[r²SCAN+rVV10] ScN(100) covered by TaB(010) (remark: this method failed a lab check: work of separation): work of separation W_sep = 4.77 J m-2
[r²SCAN+rVV10] LaMg₃(110) covered by MnIr(110), coincidence cell 4: work of separation W_sep = 3.17 J m-2, shortest interatomic distance across the interface = 2.55 Å, CPD = 1.30 eV
[r²SCAN+rVV10] BaTe(100) covered by CaO(100), coincidence cell 2: work of separation W_sep = 0.421 J m-2, shortest interatomic distance across the interface = 2.86 Å, interface dipole Δ = -0.779 eV
[r²SCAN+rVV10] Pm-3m AuZn(100) on P63/mmc BaAgP(10-10), fit 2 (remark: this method failed a lab check: work of separation): work of separation W_sep = 1.83 J m-2
[r²SCAN+rVV10] MnF₂(110) covered by Ba₂ZnAs₂(010): work of separation W_sep = 0.826 J m-2, shortest interatomic distance across the interface = 2.79 Å, interface dipole Δ = -1.33 eV
[r²SCAN+rVV10] P63/mmc ZrNi3(10-11) on Fm-3m Al(111): work of separation W_sep = 4.65 J m-2, shortest interatomic distance across the interface = 2.32 Å, CPD = 0.569 eV
[r²SCAN+rVV10] Nb₂O₅(100) covered by Ca₂SiO₄(010): work of separation W_sep = 1.54 J m-2, shortest interatomic distance across the interface = 2.02 Å, interface dipole Δ = -1.80 eV
[r²SCAN+rVV10] hexagonal BN(0001) covered by Sb₂S₃(100): work of separation W_sep = 0.242 J m-2, shortest interatomic distance across the interface = 3.09 Å, interface dipole Δ = 0.180 eV
[r²SCAN+rVV10] NdPt₂(110) covered by PrPt₂(110): work of separation W_sep = 3.80 J m-2, shortest interatomic distance across the interface = 2.73 Å, CPD = 0.432 eV
[r²SCAN+rVV10] monoclinic Al₂O₃(100) covered by GeS(100): work of separation W_sep = 0.406 J m-2, shortest interatomic distance across the interface = 3.00 Å, interface dipole Δ = -0.0867 eV
[r²SCAN+rVV10] Fm-3m Ca(111) on P63/mmc InGaO3(0001) (remark: this method failed a lab check: work of separation): work of separation W_sep = 3.42 J m-2
[r²SCAN+rVV10] tetragonal ZrO₂(001) covered by Ta(100) (remark: this method failed a lab check: work of separation): work of separation W_sep = 2.49 J m-2
[r²SCAN+rVV10] TaSi₂(10-10) covered by BiTi₈O₇(010): work of separation W_sep = 2.43 J m-2, shortest interatomic distance across the interface = 2.17 Å, CPD = -0.474 eV
[r²SCAN+rVV10] MgCl₂(0001) covered by Sb₂Te₃(0001): work of separation W_sep = 0.182 J m-2, shortest interatomic distance across the interface = 3.73 Å, interface dipole Δ = 0.0961 eV
[r²SCAN+rVV10] I4/mcm Zr2Ni(101) on P-3m1 PtSe2(0001), fit 2: work of separation W_sep = 3.04 J m-2, shortest interatomic distance across the interface = 2.25 Å, CPD = -1.35 eV
[r²SCAN+rVV10] MoN-terminated δ-MoN-type MoN(11−20)–Zn(0001) interface: work of separation W_sep = 2.02 J m-2, effective work of adhesion min(W_sep, 2γ_metal) = 1.15 J m-2, angle of contact = 0 deg, interfacial spacing d = 2.17 Å
[r²SCAN+rVV10] LaRh₂(111) covered by Na(110): work of separation W_sep = 1.19 J m-2, shortest interatomic distance across the interface = 2.83 Å, CPD = -0.149 eV
[r²SCAN+rVV10] Ge(100) covered by Ca₄P₂O(001): work of separation W_sep = 1.04 J m-2, shortest interatomic distance across the interface = 2.44 Å, interface dipole Δ = -1.87 eV
[r²SCAN+rVV10] Bi₂Se₃(0001) covered by Au(110) (remark: this method failed a lab check: work of separation): work of separation W_sep = 0.806 J m-2
[r²SCAN+rVV10] P42/nmc ZrO2(100) on Fd-3m Ca2Ta2O7(110), fit 2: work of separation W_sep = 1.73 J m-2, shortest interatomic distance across the interface = 1.87 Å, interface dipole Δ = -0.295 eV
[r²SCAN+rVV10] InPO₄(010) covered by InGaN₂(110) [wurtzite (10-10)]: work of separation W_sep = 2.19 J m-2, shortest interatomic distance across the interface = 1.86 Å, interface dipole Δ = -3.14 eV
[r²SCAN+rVV10] SrCl₂(110) covered by ZnSiAs₂(110): work of separation W_sep = 0.336 J m-2, shortest interatomic distance across the interface = 2.19 Å, interface dipole Δ = 1.42 eV
[r²SCAN+rVV10] I4/mmm Rb2HgO2(110) on F-43m GaP(110): work of separation W_sep = 0.702 J m-2, shortest interatomic distance across the interface = 1.89 Å, interface dipole Δ = -2.90 eV
[r²SCAN+rVV10] CuScO₂(11-20) covered by monoclinic Al₂O₃(100): work of separation W_sep = 1.07 J m-2, shortest interatomic distance across the interface = 1.96 Å, interface dipole Δ = 0.841 eV